## antifluorite potassium hexachloroplatinate in #225
PBEsol results
remark: doubtful: it includes the strain energy of another functional's geometry
formation energy: -1.27 eV/atom
experiment: formation enthalpy -296 kcal/mol, or -1.43 eV/atom

## ZnCd3Te4 in P-43m
LDA results
formation energy: -0.36 eV/atom